{"formula": "ordered In0.6Al0.4As0.8Sb0.2", "sg": "Imm2", "xc": "PET-OMat-S (machine-learned potential)", "Debye temperature ΘD from the average sound velocity [K]": 260.9}
{"formula": "IrKO2", "sg": "P63/mmc", "xc": "DFT-PBEsol", "Debye temperature ΘD from the average sound velocity [K]": 423.2}